Calculated properties

the aqueous cleavage of the Si-H bond of Si(SiH3)3-H (a cluster model of silicon) by HF with acetic acid, 3 further explicit waters, etchant at 1 mol/L, its parts already together, direct path with no adduct
functional: ωB97M-V/C-PCM//B3LYP-D4
remark: this method missed its lab check; the change with temperature is unreliable
log10 of the Eyring rate constant per bond (s⁻¹) at 80 °C and 1 M preassociated etchant: -3.3

Ga(OH)₂(H₂O)-NHGa(OH)₂(H₂O) + HF₂⁻ + NH₄⁺ reaction (aqueous, Ga-N cleavage, GaN cluster model), 3 further explicit waters, etchant at 1 mol/L, its parts already together, a path on which the metal first binds the new group
functional: LC-ωPBE-D3(BJ)/SMD//B3LYP-D4
remark: this method missed its lab check; the change with temperature is unreliable; the metal has fewer neighbors than in many solids, so may react far more easily than its film; the metal may hold too few waters; ωB97M-V's barriers on metals are below measured ones; forms with a further bridge, which can be much lower, were left out
log10 of the Eyring rate constant per bond (s⁻¹) at 80 °C and 1 M preassociated etchant: 3.8

the aqueous cleavage of the Si-O bond of Si(NHSiH3)(OSiH3)(OH)-OSiH3 (a cluster model of silicon oxynitride) by HF, 3 further explicit waters, etchant at 1 mol/L, associative path
functional: PBE0-D3(BJ)/SMD//B3LYP-D4
remark: this method missed its lab check; the change with temperature is unreliable
log10(k_Eyring/s⁻¹) per bond at 80 °C with 1 mol/L etchant: 2.8

wet-etch step in which aqueous OH⁻ breaks the Si-O bond of the SiO₂ cluster model Si(OSiH₃)(OH)₂-OSiH₃, 3 further explicit waters, etchant at 1 mol/L, associative path
functional: r²SCAN-D4/SMD//B3LYP-D4
remark: this method missed its lab check; the change with temperature is unreliable
log10(k_Eyring/s⁻¹) per bond at 80 °C with 1 mol/L etchant: 4.6

the aqueous cleavage of the Ge-O bond of Ge(OH)3-OSiH3 (a cluster model of SiGe's oxide) by NH2OH (by its O), 3 further explicit waters, etchant at 1 mol/L, associative path
functional: PBE0-D3(BJ)/SMD//B3LYP-D4
remark: this method missed its lab check; the change with temperature is unreliable
log10(k_Eyring/s⁻¹) per bond at 80 °C with 1 mol/L etchant: 2.6

Si-C cleavage by OH⁻(aq) in Si(OH)₃-CH₂SiH₃ (cluster model for SiC or SiCO), no further explicit waters, etchant at 1 mol/L, associative path
functional: LC-ωPBE-D3(BJ)/SMD//B3LYP-D4
remark: this method missed its lab check; the change with temperature is unreliable; with so few waters the separated reactants lie too high, so the etchant seems too reactive
log10(k_Eyring/s⁻¹) per bond at 80 °C with 1 mol/L etchant: -1.4

aqueous-phase Si-O bond-breaking reaction between the NH₂O⁻ anion and Si(OH)₃-OH, 3 further explicit waters, etchant at 1 mol/L, associative path
functional: PBE0-D3(BJ)/SMD//B3LYP-D4
remark: this method missed its lab check; the change with temperature is unreliable
log10(k_Eyring/s⁻¹) per bond at 80 °C with 1 mol/L etchant: 0.6

Zr(OH)₃-OZr(OH)₃ + HF₂⁻ + NH₄⁺ reaction (aqueous, Zr-O cleavage, ZrO₂ cluster model), 3 further explicit waters, etchant at 1 mol/L, its parts already together, a path on which the metal first binds the new group
functional: LC-ωPBE-D3(BJ)/SMD//B3LYP-D4
remark: this method missed its lab check; the change with temperature is unreliable; rough, as its top isn't a saddle; the metal has fewer neighbors than in many solids, so may react far more easily than its film; the metal may hold too few waters; ωB97M-V's barriers on metals are below measured ones; forms with a further bridge, which can be much lower, were left out
log10 of the Eyring rate constant per bond (s⁻¹) at 80 °C and 1 M preassociated etchant: 5.1